Calculated properties

With HSE, we obtain for a missing O atom in low quartz (SiO2) (total magnetic moment 1 μB for q = +1 and 0 μB for q = 0, metastable configuration at q = +1) (remark: one charge is never the lowest (negative U); such energies were too low in their lab check) a vertical photoluminescence energy for electron capture at charge +1 of 4.00 eV and a vertical hole photoionization energy of the defect in charge state +1 of 3.83 eV. With DD-r2SCAN, we obtain for Mo in an interstitial position in m-HfO2 (spin magnetic moments of 1 and 0 μB in charge states +1 and 0, respectively) (remark: the spin is unsure; the host also self-traps holes; such values missed their lab check) a photon energy of vertical emission on hole capture at charge 0, if radiative of 4.14 eV and a vertical hole photoionization energy of the defect in charge state +1 of 5.82 eV. With DD-r2SCAN, we obtain for Hg on Ga's site in wurtzite GaN (P63mc) (net spin 1 μB at charge 0 and 0 μB at charge -1) (remark: such values missed their lab check) a vertical photoluminescence energy for electron capture at charge 0 of 2.23 eV, a vertical electron photoionization energy of the defect in charge state -1 of 3.13 eV, a photon energy of vertical emission on hole capture at charge -1, if radiative of 0.56 eV and a vertical hole photoionization energy of the defect in charge state 0 of 1.46 eV. Calculations on As on In's site in CuAu-I ordered InGaAs2 (P-4m2) (net spin 0 μB at charge +2 and 1 μB at charge +1) with HISS (remark: such values missed their lab check) yield a vertical photoluminescence energy for electron capture at charge +2 of 0.18 eV, a vertical electron photoionization energy of the defect in charge state +1 of 0.57 eV, a photon energy of vertical emission on hole capture at charge +1, if radiative of 0.38 eV and a vertical hole photoionization energy of the defect in charge state +2 of 0.77 eV. Calculations on C-site B in 4H-SiC (P6_3mc) (C_k site, net magnetic moment 2 μB when the charge is +1 and 1 μB when it is 0) with r²SCAN (remark: one charge would lose its carrier to a band; such energies were too low in their lab check) yield a vertical photoluminescence energy for electron capture at charge +1 of 2.47 eV and a vertical hole photoionization energy of the defect in charge state +1 of 0.14 eV. Calculations on a vacancy of Ga in β-Ga2O3 (C2/m) (on the Ga site with 4 O neighbours at a mean 1.84 Å, net spin 2 μB at charge +1 and 1 μB at charge 0) with DD-r2SCAN (remark: the same atoms are lower as another defect; one charge is never the lowest (negative U); the host also self-traps holes; such values missed their lab check) yield a photon energy of vertical emission on hole capture at charge 0, if radiative of 1.12 eV and a vertical hole photoionization energy of the defect in charge state +1 of 3.99 eV. Calculations on Si-site Re in β-Si3N4 (P6_3/m) (total magnetic moment 1 μB for q = -4 and 2 μB for q = -5, metastable configuration at q = -4) with HISS (remark: one charge is never the lowest (negative U); a lower electronic state was found; an unsure charge correction; such values missed their lab check) yield a vertical photoluminescence energy for electron capture at charge -4 of 1.03 eV, a vertical electron photoionization energy of the defect in charge state -5 of 2.32 eV, a photon energy of vertical emission on hole capture at charge -5, if radiative of 4.31 eV and a vertical hole photoionization energy of the defect in charge state -4 of 5.59 eV. With HISS, we obtain for a substitutional S dopant adjacent to a Si vacancy in Si (spin magnetic moments of 1 and 0 μB in charge states +1 and 0, respectively) (remark: the spin is unsure; such values missed their lab check) a vertical photoluminescence energy for electron capture at charge +1 of 0.25 eV, a vertical electron photoionization energy of the defect in charge state 0 of 0.92 eV, a photon energy of vertical emission on hole capture at charge 0, if radiative of 0.50 eV and a vertical hole photoionization energy of the defect in charge state +1 of 1.17 eV. Calculations on a missing Zn atom in monoclinic Ga1 In1 O4 Zn1 (P2/m) (cation-ordered cell, M = 0 μB at charge 0, M = 1 μB at charge -1, metastable structure in charge state 0) with HISS (remark: one charge is never the lowest (negative U); may be a broken-symmetry spin state; such values missed their lab check) yield a vertical photoluminescence energy for electron capture at charge 0 of 1.41 eV, a vertical electron photoionization energy of the defect in charge state -1 of 3.93 eV, a photon energy of vertical emission on hole capture at charge -1, if radiative of 0.11 eV and a vertical hole photoionization energy of the defect in charge state 0 of 2.63 eV. With HISS, we obtain for Zn-site Mn in O1 Zn1 (spin magnetic moments of 4 and 5 μB in charge states +1 and 0, respectively) (remark: such values missed their lab check) a vertical photoluminescence energy for electron capture at charge +1 of 0.76 eV, a vertical electron photoionization energy of the defect in charge state 0 of 3.40 eV, a photon energy of vertical emission on hole capture at charge 0, if radiative of 0.06 eV and a vertical hole photoionization energy of the defect in charge state +1 of 2.70 eV. Calculations on Zr-site Re in monoclinic ZrO2 (P2_1/c) (total magnetic moment 2 μB for q = -1 and 1 μB for q = -2, metastable configuration at q = -1) with HSE (remark: one charge is never the lowest (negative U); the spin is unsure; the host also self-traps holes; such energies were too low in their lab check) yield a photon energy of vertical emission on hole capture at charge -2, if radiative of 3.81 eV. With HSE, we obtain for a vacancy of O in HfZrO4 (Pc) (on the O site with 2 Hf + 1 Zr neighbours at a mean 2.11 Å, net spin 0 μB at charge +2 and 1 μB at charge +1) (remark: such energies were too low in their lab check) a vertical photoluminescence energy for electron capture at charge +2 of 0.69 eV and a vertical electron photoionization energy of the defect in charge state +1 of 3.03 eV.